First-principles data

We ran r2SCAN meta-GGA on Ba2Cu3O5 (P-62m) and found that its largest atomic magnetic moment is 0.57 μB, its magnetisation μ0M is 0.00 T and its ferromagnetic stabilization energy relative to the lowest competing magnetic order is -5 meV per magnetic atom.